Calculations on the (010) face of InScYN$_3$ in Imm2 (4.7 Å thick film) with r2SCAN meta-GGA yield a specific surface energy of 1.02 J m⁻².
With DFT (PBEsol), we obtain for SnGe in F-43m a mean density of states in a window of roughly ±0.4 eV centred on E$_F$ of 0.085 states/eV per atom.
Calculations on a 2D slab of Pt$_3$Se$_2$S$_4$ with PW91 yield a CBM depth below vacuum of 4.56 eV.
With DFT (PBE), we obtain for the (11-20) face of AgNaClBr in R3m (8.3 Å thick film) a mean nearest-neighbour (NN) spacing of 2.676 Å, a distance between the top and bottom atomic planes of the slab of 6.936 Å and a minimum atomic pair distance r$_{min}$ of 2.578 Å.
With DFT (PBEsol), we obtain for the (100) face of Fe$_2$SrO$_3$ in Cmmm (3.8 Å thick film) a specific surface energy of 0.93 J m⁻².
Calculations on In$_4$Sb$_3$N in P-43m with PBEsol+SOC yield a mean density of states in a window of roughly ±0.4 eV centred on E$_F$ of 0.376 states/eV per atom.
Calculations on the (010) face of TiZrSi$_4$ in Amm2 (7.2 Å thick film) with DFT (PBEsol) yield an electron work function of 4.42 eV.
With AM05, we obtain for Hg$_2$STe in R3m a formation energy of -0.20 eV per atom.
Calculations on carbon at the nitrogen position (C$_{\mathrm{N}}$) (next to 3 Mo and 3 Nb) in MoNb$_2$N$_3$ in P-6m2 (site fraction 1/12) with DFT (PBEsol) yield a mean density of states in a window of roughly ±0.4 eV centred on E$_F$ of 0.245 states/eV per atom.
With PW91, we obtain for neutral antisite molybdenum on the tungsten sublattice (Mo$_{\mathrm{W}}$) in MoWO$_6$ in P4mm (32-atom cell, μ$_i$ = μ$_i$(pure element)) a defect formation enthalpy ΔH$_f$ of 0.96 eV.
Calculations on GaInTe$_2$ in R-3m with PET-MAD-S 1.6 (machine-learned potential) yield a formation energy of -0.32 eV per atom.
In the lab, bulk CdTe (β, F-43m) shows a band gap of 1.44 eV (300 K). With DFT (PBEsol), we obtain for the (110) face of cubic CdTe in F-43m (4.6 Å thick film) a calculated min. direct gap of 1.982 eV.
Experiment gives bulk NiAs2 (β, rammelsbergite, marcasite type, Pnnm) a band gap of 0.05 eV (ceramic, thermal gap, approximate, from data at 400-500 K, resistivity vs temperature). With DFT (PBE), we obtain for the (111) face of NiAs$_2$ in Fm-3m (10.2 Å thick film) a calculated band-gap energy of 0.00 eV.
Calculations on selenium at the tellurium position (Se$_{\mathrm{Te}}$) (5-fold site) in a sheet of LaTe$_3$ (site fraction 1/24) with WC yield an electron work function of 5.33 eV.
With DFT-LDA, we obtain for neutral hydrogen in an interstitial position in Hf2 S1 Se1 Te2 in P3m1, No. 156 (24-atom cell) a mean density of states in a window of roughly ±0.4 eV centred on E$_F$ of 0.231 states/eV per atom.
With DFT (PBEsol), we obtain for gadolinium at the lanthanum position (Gd$_{\mathrm{La}}$) in Co$_2$LaGe$_2$ in I4/mmm (site fraction 1/5) a cell length a of 3.994 Å, a unit-cell edge length c of 10.22 Å, an average bond length at the dopant site (16 nearest neighbors) of 3.181 Å and an atomic volume change ΔΩ/Ω$_0$ of -1.401 %.
Calculations on LuTiB2O6 in R-3 with DFT (PBEsol) yield a largest local spin magnetic moment μ$_{spin}$ of 0.787 μB.
Calculations on a neutral oxygen vacancy (V$_{\mathrm{O}}$) (site 3 of 9) in YLaO$_3$ in P3m1 (periodic cell with 45 atoms) with DFT (PBEsol) yield an average nearest-neighbor outward relaxation at the defect site of 0.021 Å and a largest displacement magnitude among host-lattice atoms of 0.079 Å.
Calculations on AlBiTiScO$_6$ in R3 with SevenNet-0 (machine-learned potential) yield an average volume per atom of 11.7 Å3/atom.
Calculations on the (010) surface of In2SbAs in Cm (6.7 Å film) with r2SCAN meta-GGA yield a CBM depth below vacuum of 4.47 eV.
With DFT (PBEsol), we obtain for the (11-20) face of HgCdSeTe in P3m1 (8.8 Å thick film) (remark: doubtful: it includes the strain energy of another functional's geometry) a specific surface energy of 0.24 J m⁻².
With MACE-MPA-0+D3(BJ) (machine-learned potential), we obtain for zinc at the aluminum position (Zn$_{\mathrm{Al}}$) in α-AlRbF$_4$ in P4/mbm (site fraction 1/4) a ΔE$_{sub}$ of 7.42 eV.
In the lab, BiMn (P63/mmc) shows a = 4.3, c = 6.112 Å (NiAs type) and a density of 9040 kg/m³ (NiAs type). With DFT (PBEsol), we obtain for BiMn in P6$_3$/mmc a cell length a of 4.217 Å, a unit-cell edge length c of 5.631 Å, a theoretical density of 10.11 g/cm^3, a mean nearest-neighbour (NN) spacing of 2.812 Å and a minimum atomic pair distance r$_{min}$ of 2.812 Å.
With TPSS, we obtain for the (11-20) face of MgCd$_2$S$_3$ in P3m1 (6.1 Å thick film) a CBM depth below vacuum of 3.57 eV.